Calculated properties

PET-OMAD-S (machine-learned potential) gives Sn3Ge6Si (space group R3m) a volume of 25.9 Å³/atom. PET-OMat-S (machine-learned potential) gives HfTi2Si2 (space group I4/mmm) (-1.2% biaxial strain in the (110) plane) a volume of 16.3 Å³/atom. PBE+D3(BJ) predicts that Ta2WMoS8 (space group Cm) has a volume of 18.1 Å³/atom. PBE+U predicts that Cu6MnV2F18 (space group P-3m1) has a volume of 13.0 Å³/atom.